DFT results

When Ba3SrP2N6 (P-3m1) is calculated with r²SCAN, the volume is 19.4 Å³ per atom.
We ran r²SCAN on tetragonal SBN50 (P4/mmm) and found that its volume is 14.0 Å³ per atom.
We ran r²SCAN on cubic NbV$_4$Mo (F$\bar{4}$3m) and found that its volume is 14.6 Å³ per atom.
We ran r²SCAN+U+rVV10 on cubic Fr$_2$NaMoCl$_6$ (Fm$\bar{3}$m) and found that its volume is 28.5 Å³ per atom.